First-principles data

monoclinic AcPaMoO6 in Pc was studied in r2SCAN, where its calculated minimum vertical gap between the valence and conduction bands equals 0.49 eV and its calculated Eg^SOC equals 0.47 eV.
Within r²SCAN+rVV10 shifted to the HSE06 gap, tetragonal Sr2Ca2Bi2O in I4/mmm is found to have a calculated E_onset − Eg of 0.15 eV, an E_onset (direct absorption, α = 10/μm) of 2.29 eV, an optical absorption coefficient for vertical transitions at a wavelength of 589 nm of 6.5 per μm and a photovoltaic efficiency limit of a 0.5 μm film from direct optical transitions of 27.9 %.
cubic LuNi7O12 in Im-3 was studied in r²SCAN+U, where its formation energy equals -1.28 eV per atom.
Within r²SCAN+U+rVV10, TlFe2Br8 in C2/m is found to have a magnetic moment of 0.00 μB per atom.
Within HSE06, Co2FeS4 in P4122 is found to have a calculated band gap Eg of 0.77 eV.
orthorhombic LaYRh2Ge4 in Immm was studied in r2SCAN, where its lightness (L*) equals 73, its a* value equals -2, its CIELAB yellow-blue coordinate b* equals -1 and its CIELAB chroma C* equals 2.
Within r2SCAN, tetragonal Zr2MoGe2 in P4/mbm is found to have a mean atomic volume of 17.9 Å3/atom.
Within r²SCAN+rVV10, Y8AsTe4S3 in R-3m is found to have an unscreened intraband plasma energy of 2.84 eV, a minimum Drude plasma frequency over polarization directions of 1.69 eV, a lowest plasmon excitation energy of 16.60 eV, a solar-weighted absorptance of an optically thick sample of 52 %, a luminous transmittance of a 10 nm thick film of 45 % and a hyperbolic window width of 0.76 eV.